We ran DFT-PBEsol on Cs₂BiSbTe₄ (space group C2/m) and found that its mean distance from the Cs site to its 6 nearest neighbours is 3.754 Å.
When CsLuF₄ (space group R3̄m) (on the lattice of RbLuF4) is calculated with DFT-PBEsol, the mean distance from the Cs site to its 6 nearest neighbours is 2.749 Å.